hexagonal NaZrMnH<sub>6</sub> in P6<sub>3</sub>mc, no. 186 | r2SCAN | ΔH<sub>f</sub> -0.31 eV/atom
Cs2TlInF6 in Fm-3m | r2SCAN, of the electrons alone, at long wavelengths | index of refraction (n) 1.590 | double refraction 0.000
rhombohedral Ca<sub>2</sub>SbI in R-3m, no. 166 | r2SCAN+rVV10 | calculated minimum direct energy gap 1.83 eV
lanarkite-type lead oxymolybdate | r2SCAN | crystallographic density D<sub>x</sub> 7.01 g cm⁻³ | cohesive energy per atom 4.98 eV/atom [observed: density = 7.1 g/cm³ (single crystal)]
TbPdIn in P-62m | a learned potential, quasi-harmonic to first order, on a structure that the potential relaxed and DFT didn't | α<sub>c</sub> (300 K, MLIP) 12.1 ppm/K
monoclinic BiC<sub>2</sub>O<sub>3</sub> in C2/m, no. 12 | r2SCAN+rVV10 | static dielectric constant ε<sub>0</sub> 14.9
orthorhombic lead carbodiimide in Pnma, no. 62 | r2SCAN+rVV10 | m*<sub>DOS</sub>,e 0.89 m_e | electron effective mass in the lightest direction 0.45 m_e | largest principal value of the conduction-band effective mass tensor 0.65 m_e | splitting between the lowest and next conduction bands at the conduction band minimum 0.00 eV | hole DOS mass 4.48 m_e | smallest principal effective mass of holes 0.44 m_e
tetragonal BaCu<sub>2</sub>S<sub>2</sub> in I4/mmm, no. 139 | r2SCAN+rVV10 | calculated minimum direct energy gap 0.68 eV [observed: BaCu2S2 (α, Pnma): band gap = 2.3 eV]
orthorhombic Be<sub>2</sub>Ru(CN)<sub>6</sub> in Immm, no. 71 | r2SCAN+rVV10 | crystallographic density D<sub>x</sub> 1.63 g cm⁻³ | energy relative to competing phases 203 meV atom⁻¹ | cohesive energy per atom 6.11 eV/atom
tetragonal TcRu<sub>2</sub>Si<sub>2</sub> in I4mm, no. 107 | linear response in r2SCAN | electron-phonon interaction constant λ 0.67
rhombohedral RaGaGe<sub>3</sub>H in R3m, no. 160 | r2SCAN | volume per atom 22.9 Å³ per atom
monoclinic Na<sub>4</sub>O(O<sub>2</sub>) in P2/m, no. 10 | r2SCAN | ΔH<sub>f</sub> -1.22 eV/atom
orthorhombic BaThAlP<sub>3</sub> in Cmcm, no. 63 | r2SCAN+rVV10 | crystallographic density D<sub>x</sub> 5.06 g cm⁻³ | energy relative to competing phases 38 meV atom⁻¹ | cohesive energy per atom 5.11 eV/atom
orthorhombic Hf<sub>2</sub>PtSi in Amm2, no. 38 | rev-vdW-DF2 | volume per atom 18.1 Å³ per atom
rhombohedral Ti<sub>2</sub>AlB<sub>2</sub> in R-3m, no. 166 | r2SCAN | volume per atom 12.1 Å³ per atom
rhombohedral BiInSe<sub>2</sub>I in R3m, no. 160 | r2SCAN+rVV10 | volume per atom 32.5 Å³ per atom